DFT results

TaW2 (space group Fd-3m) was studied in BLYP, where its density of states within about 0.2 eV of the Fermi energy equals 0.970 states/eV per atom. Within DFT-r2SCAN, monoclinic Pt5Pd (space group C2/m, no. 12) (-2.25% uniaxial deformation along [010], cell otherwise fixed) is found to have a density of states within about 0.2 eV of the Fermi energy of 1.647 states/eV per atom, a strain-induced change in total energy of 9.233 meV per atom and a σ (uniaxial, tension positive) of -9.450 GPa. Within HISS, Fe4CoPd3 (space group P4/mmm) is found to have a density of states within about 0.2 eV of the Fermi energy of 0.281 states/eV per atom, a spin polarization near the Fermi level of -32.87 % and a maximum local spin moment of 3.528 μ_B. tetragonal PbPt5Ge (space group P4/mmm, no. 123) was studied in DFT-PBEsol, where its density of states within about 0.2 eV of the Fermi energy equals 0.145 states/eV per atom, its Hill-averaged shear modulus G_H equals 64.22 GPa, its polycrystalline Young's modulus (Hill) equals 174.4 GPa, its elastic stiffness constant C11 equals 275.8 GPa, its elastic stiffness constant C12 equals 191.0 GPa and its elastic stiffness constant C13 equals 157.7 GPa. Within DFT-PBEsol, monoclinic RuTa2 (space group C2/m, no. 12) (uniaxial strain ε = -1.2% along [100]) is found to have a density of states within about 0.2 eV of the Fermi energy of 0.706 states/eV per atom, a strain-induced change in total energy of 1.535 meV per atom and a σ (uniaxial, tension positive) of -2.511 GPa. Within r2SCAN+D3(BJ)-ATM, orthorhombic Si2C3 (space group Imma, no. 74) (under biaxial strain of +1.6% in the (010) plane) (remark: doubtful: the k-mesh, or the interpolation on it, may be too coarse) is found to have a density of states within about 0.2 eV of the Fermi energy of 0.208 states/eV per atom. Within r2SCAN+SOC, tetragonal ordered Mg0.25Zn0.75Ni (space group P4/mmm, no. 123) is found to have a density of states within about 0.2 eV of the Fermi energy of 0.270 states/eV per atom. AlNi (space group C2/m) (+3% biaxial strain in the (001) plane, other dimensions held) was studied in DFT (LDA), where its density of states within about 0.2 eV of the Fermi energy equals 0.454 states/eV per atom. tetragonal Ni4PtPd2Mn (space group P4/mmm, no. 123) was studied in DFT-PBEsol, where its density of states within about 0.2 eV of the Fermi energy equals 1.483 states/eV per atom, its spin polarization near the Fermi level equals -39.41 %, its maximum local spin moment equals 3.474 μ_B, its orbital magnetic moment μ_L of the most magnetic species equals 0.006 μ_B, its Hill-averaged shear modulus G_H equals 87.77 GPa and its polycrystalline Young's modulus (Hill) equals 229.9 GPa. orthorhombic InPd3Ag3Sb (space group Imm2, no. 44) ((010) biaxial strain, ε_∥ = +2.4%, ε_⊥ = 0) was studied in DFT-r2SCAN, where its density of states within about 0.2 eV of the Fermi energy equals 0.364 states/eV per atom, its strain-induced change in total energy equals 14.23 meV per atom and its average in-plane stress (σ_xx + σ_yy)/2 (tensile > 0) equals 5.041 GPa. Within DFT-PBEsol, tetragonal Cu8Pd (space group I4/mmm, no. 139) (+2.4% uniaxial deformation along [001], cell otherwise fixed) (remark: doubtful: the k-mesh, or the interpolation on it, may be too coarse) is found to have a density of states within about 0.2 eV of the Fermi energy of 0.292 states/eV per atom. Within HSE12s, monoclinic Sn2AuNi (space group P2_1/m, no. 11) is found to have a density of states within about 0.2 eV of the Fermi energy of 0.266 states/eV per atom. Within BEEF-vdW, trigonal Hf3S5Te (space group P3m1, no. 156) (under biaxial strain of +1.2% in the (0001) plane) is found to have a density of states within about 0.2 eV of the Fermi energy of 0.224 states/eV per atom, a strain-induced change in total energy of 2.416 meV per atom and an average in-plane stress (σ_xx + σ_yy)/2 (tensile > 0) of 1.417 GPa. Within DFT-r2SCAN, CaAu3Ga (space group I4mm) (on the lattice of SrAu3Ga) (remark: doubtful: it relaxed to a cell whose proportions differ from the given one's by over 8%) is found to have a density of states within about 0.2 eV of the Fermi energy of 0.404 states/eV per atom. Within DFT-r2SCAN, tetragonal MnTbSb2 (space group P4/nmm, no. 129) ((001) biaxial strain, ε_∥ = +2.4%, ε_⊥ = 0) is found to have a density of states within about 0.2 eV of the Fermi energy of 1.019 states/eV per atom, a spin polarization near the Fermi level of -45.19 %, a maximum local spin moment of 5.923 μ_B and an average in-plane stress (σ_xx + σ_yy)/2 (tensile > 0) of 3.141 GPa. Within BEEF-vdW, tetragonal CrTi4N4 (space group I4/m, no. 87) is found to have a density of states within about 0.2 eV of the Fermi energy of 0.414 states/eV per atom, a spin polarization near the Fermi level of -19.41 % and a maximum local spin moment of 1.279 μ_B. Within GFN1-xTB (tight binding), monoclinic PbSi3C2Ge2 (space group Cm, no. 8) (pressure: 1.5 GPa) is found to have a density of states within about 0.2 eV of the Fermi energy of 0.171 states/eV per atom. Within DFT-HSE06, orthorhombic Ni4PtPdB2 (space group Amm2, no. 38) (under biaxial strain of +1.6% in the (001) plane) (remark: doubtful: it relaxed to a cell whose proportions differ from the given one's by over 8%) is found to have a density of states within about 0.2 eV of the Fermi energy of 0.334 states/eV per atom, a strain-induced change in total energy of 4.563 meV per atom and an average in-plane stress (σ_xx + σ_yy)/2 (tensile > 0) of 4.277 GPa. Within TPSS, tetragonal AuAgPt6 (space group P4/mmm, no. 123) (under biaxial strain of +1.5% in the (001) plane) is found to have a density of states within about 0.2 eV of the Fermi energy of 0.919 states/eV per atom. La5P4Sb (space group C2/m) was studied in DFT-r2SCAN, where its density of states within about 0.2 eV of the Fermi energy equals 0.096 states/eV per atom. tetragonal HgAuSc (space group P4/mmm, no. 123) was studied in optB88-vdW, where its density of states within about 0.2 eV of the Fermi energy equals 0.509 states/eV per atom. monoclinic Hg4CdMgP4 (space group C2/m, no. 12) was studied in DFT-PBEsol, where its density of states within about 0.2 eV of the Fermi energy equals 0.245 states/eV per atom. Within DFT-PBEsol, tetragonal Pt4W (space group I4/m, no. 87) (under biaxial strain of -1.2% in the (110) plane) is found to have a density of states within about 0.2 eV of the Fermi energy of 0.827 states/eV per atom, a strain-induced change in total energy of 6.023 meV per atom and an average in-plane stress (σ_xx + σ_yy)/2 (tensile > 0) of -5.499 GPa. tetragonal ZnRuSr2O6 (space group I4/m, no. 87) was studied in DFT-r2SCAN, where its density of states within about 0.2 eV of the Fermi energy equals 0.412 states/eV per atom, its spin polarization near the Fermi level equals 100 %, its Hill-averaged shear modulus G_H equals 44.68 GPa, its polycrystalline Young's modulus (Hill) equals 121.9 GPa, its elastic stiffness constant C11 equals 232.9 GPa and its elastic stiffness constant C12 equals 82.56 GPa.